First-principles data

| Crystal | Case | Method | Remark | Scandium-45 isotropic hyperfine constant [MHz] | b(⁴⁵Sc) (where A$_{∥}$ = a + 2b) [MHz] |
|---|---|---|---|---|---|
| baddeleyite-type HfO$_{2}$ | Sc–Ta complex (Sc$_{Hf}$–Ta$_{Hf}$), charge -1, spin 1/2, about C1 symmetry, nucleus: Sc with 7 O at 2.06 to 2.34 Å, part of the defect, 3.25 Å from the atom with the most spin | HSE06 hybrid DFT | transition-metal guests' couplings missed their lab check | 4.95 | 0.59 |